First-principles data

Q: What does PET-OMat-S (machine-learned potential) give for WCo3Al2 (P4/mmm) (-1.5% biaxial strain in the (001) plane)?
A: The total energy per atom referenced to zero strain is 5.914 meV per atom and the average in-plane stress (tensile positive) is -5.320 GPa.

Task: estimate the PET-MAD-S 1.6 (machine-learned potential) result for Ba₂Tl₂O₅ (#46) (+2.4% biaxial strain in the (001) plane, other dimensions held).
Answer: total energy per atom referenced to zero strain 12.60 meV per atom and average in-plane stress (tensile positive) 4.338 GPa

Task: estimate the r²SCAN result for wurtzite-stannite Cu₂CdSiS₄ (+1.5% uniaxial strain along [010]).
Answer: total energy per atom referenced to zero strain 1.065 meV per atom and applied uniaxial stress (σ > 0 for tension) 1.195 GPa

Task: estimate the r2SCAN+D3(BJ)-ATM result for Mg2Cd3S5 (Imm2) (+2% biaxial strain in the (100) plane, other dimensions held).
Answer: total energy per atom referenced to zero strain 8.043 meV per atom and average in-plane stress (tensile positive) 2.588 GPa